First-principles data

Calculations on an O atom (bonded to H and C, and to Ti of the surface; donating an H bond to O) of intact adsorbed hexafluoroacetylacetone (enol) on pristine TiN (100) facet (adsorbate coverage of 0.86 per nm²) with r²SCAN on r²SCAN+rVV10 geometries (remark: at best metastable, as a reacted form is lower) yield an O Bader charge (ground state) of -1.19 e, an O Bader charge (core-hole state, incl. hole charge) of -0.77 e and a gain in QTAIM electron population of the adsorbate due to the core hole (exaggerates the charge transfer) of 0.48.
Calculations on the scission of the Si-N bond of SiH(OH)2-NHSiH3 (a Si3N4 model cluster) by HF2⁻ in aqueous solution (with 3 extra explicit water molecules and 1 M etchant, via an associative route) with LC-ωPBE-D3(BJ)/SMD//B3LYP-D4 (remark: this method missed its lab check) yield a ΔG of the reactant complex vs. separated reactants (25 °C) of 18.2 kJ/mol, a Gibbs energy of activation Δ‡G for TS1 measured from the isolated reactants (formation of the Si-F bond, 25 °C) of 50.4 kJ/mol, a relative Gibbs energy of intermediate 1 (adduct, 25 °C, separated reactants = 0) of 34.9 kJ/mol, a Gibbs free energy of TS2 (2 H transfers) relative to the separated reactants at 25 °C of 58.3 kJ/mol, a relative free energy at 25 °C of the adduct formed as the second intermediate, with the sum of the isolated reactants set to zero of 0.9 kJ/mol and a relative Gibbs energy of the post-reaction complex (25 °C, separated reactants as zero) of -16.5 kJ/mol.
Calculations on solid Al2(NHtBu)2(NMe2)4 (molecular solid, P21/c, 2 f.u. per primitive cell) with rev-vdW-DF2 yield a calculated density of 1.117 g/cm³ and a unique-axis cell parameter of 15.509 Å.
Calculations on the point defect Ir_i in sapphire (Al2O3) (net spin moment: 1 μB for charge 0, 0 μB for charge -1, metastable defect configuration for charge 0) with DD-r²SCAN (remark: one charge is never the lowest (negative U)) yield a mass-weighted lattice relaxation ΔQ between the 0 and -1 charge states of 6.49 amu^½ Å and a maximum displacement of any atom between the q = 0 and q = -1 geometries of 0.42 Å.
With transition-state theory on RPBE with r²SCAN+rVV10's prefactor, we obtain for one adsorbed Al atom at a B-type step (triangular microfacet) of Al(111) with an alternating Al–Si step edge (remark: the same calculation in r2SCAN+rVV10 missed its lab check on barriers; a lower route may have been missed; the added element's arrangement is assumed) a periphery-diffusion hopping rate per path along the foot of the step at 25 °C of 6.3e+06 s⁻¹, a periphery-diffusion hopping rate per path along the foot of the step at 100 °C of 9.1e+07 s⁻¹, a periphery-diffusion hopping rate per path along the foot of the step at 250 °C of 1.9e+09 s⁻¹ and a periphery-diffusion hopping rate per path along the foot of the step at 400 °C of 1e+10 s⁻¹.
With r²SCAN+rVV10 on rescaled rev-vdW-DF2 geometries, we obtain for interstitial H in the Pt(111) subsurface (energetically most favourable site up to 2.15 Å into the slab, at 2.1 H atoms per square nanometre) (remark: the same calculation in rev-vdW-DF2 missed its lab check on pure metals) a ΔE_abs for ½ H2(g) → H(abs) (exothermic negative) of 0.26 eV and a ΔE relative to on-surface H of 0.88 eV.
Calculations on the gas-phase dissociation TiCp(NH2)2 → Ti(NH2)2 + Cp with r²SCAN-D4//ωB97X-D3(BJ) (remark: not checked against measurements) yield a 0 K bond dissociation energy of 4.10 eV.
With r2SCAN, we obtain for (Gd,Ce):HfO2, tetragonal P42/nmc, 12.5% Gd plus 6.25% Ce cation-site substitution with compensating vacancies on 3.12% of O sites (no applied stress, one SQS realization with cell contents Hf26Gd4Ce2O62) (remark: not checked against measurements; the tetragonal cell is distorted, and is tetragonal only on average) a short lattice constant of the pseudocubic cell of 5.133 Å, an intermediate pseudocubic lattice constant of 5.144 Å and a longest pseudocubic lattice constant of 5.234 Å.
With LAK + Boltzmann transport with a constant mean free path, we obtain for Ta3Al2C (space group P4132) (r2SCAN structure) (remark: the same calculation in r2SCAN missed its lab check) a low-field Hall coefficient R_0 at T = 295 K of -13.6 ×10⁻¹⁰ m³/C.
Calculations on the EI fragmentation GeCl + e⁻ → Cl⁺ + Ge + 2e⁻ in the gas phase with CCSD(T)//ωB97X-D3(BJ) (remark: not checked against measurements; an atom's spin-orbit lowering may be too small) yield a thermochemical threshold E_th(0 K) of 16.87 eV.
Calculations on [Ni(C6H4O2)2(H2O)2]²⁻(aq) (octahedral, triplet, ligand bound by 4 phenolic O; ligand, in any protonation state: catecholate) with B3LYP-D4/C-PCM with no outer waters yield a bond length r(O-H) at the H bearing the most positive charge of 0.971 Å, a ZPE of 577.3 kJ/mol and a CN of Ni of 6.
With r²SCAN-D4//PBE0-D3(BJ), we obtain for the gas-phase reaction Ti(C5Me5)(OMe)3 + H2O → Ti(C5Me5)(OH)(OMe)2 + MeOH (remark: not checked against measurements; the saddle lies below the separated products; the barrier from the reactants' complex may be much higher) a Δ‡H (one step, 298 K, from separated reactants) of 5.6 kJ/mol.
Calculations on an Al atom (in C2H6Al; bonded to 2 C, and to Si of the surface) of reacted AlHMe2 (inserted into a surface Si-Si bond) on Si(100)-(2×1) with two H atoms per dimer, one at each end (adsorbate coverage of 0.85 per nm²) with r²SCAN on r²SCAN+rVV10 geometries (remark: other products may be lower) yield an Al Bader charge (ground state) of 2.14 e, an Al Bader charge (core-hole state, incl. hole charge) of 1.52 e and a gain in QTAIM electron population of the adsorbate due to the core hole (exaggerates the charge transfer) of 1.09.
Calculations on the reaction EtOH → OEt* + H* (by O-H scission; EtOH = ethanol) on bare W(110) (1.13 nm² cell) with optB88-vdW//r²SCAN+rVV10 (remark: r2SCAN+rVV10 missed its lab check on barriers) yield an activation barrier relative to the adsorbed state of 0.37 eV and a TS energy relative to separated reactants of -0.63 eV.
Calculations on the reaction Al(acac)(CH3)2* → Al(acac)(CH3)* + CH3* on Rh(211) (acac: acetylacetonate) with harmonic transition-state theory on RPBE//rev-vdW-DF2 (remark: an earlier saddle may be higher) yield a log10 k_b (s⁻¹ per site, unit coverages) at 300 °C of 2.6 and a log10 of the probability of reaction per surface impingement from the gas at 300 °C of -8.5.
With B2GP-PLYP-D3(BJ)//ωB97X-D3(BJ), we obtain for the gas-phase dissociative electron attachment e⁻ + SiMe(NMe2)2 → SiMe(NMe2) + NMe2⁻ (remark: not checked against measurements) a thermochemical threshold E_th(0 K) of 1.80 eV.